DFT results

r2SCAN+rVV10 run on Ge(100)-p(2×2) + 3.1 F/nm², adsorbed on the bare buckled-dimer surface, surface unit cell of 1.28 nm² (remark: from a provisional projection) finished: mean ICOHP of the intact back bonds to Ge before the modification (surface Ge bonded to 1 F of the added atoms) = -4.86 eV, mean ICOHP of the intact back bonds to Ge after the modification (surface Ge bonded to 1 F of the added atoms) = -5.04 eV